DFT results

Within LAK on r²SCAN geometries, an O atom (bonded to 2 Ga and 1 Zn; 2.91 Å from the defect) at an O vacancy holding two H (charge 0; as two H on metals; the missing O was bonded to 2 Ga and 2 Zn; nearest metals Ga at 1.8 Å, Zn at 2.1 Å, Ga at 2.7 Å, Zn at 2.7 Å and Zn at 3.6 Å) in underdense amorphous InGaZnO4 of density 5.24 g/cm³ (remark: such values missed their lab check; a learned potential made the glass; includes a lasting rearrangement of the glass) is found to have a quadrupole coupling C_Q of ¹⁷O of 5.24 MHz.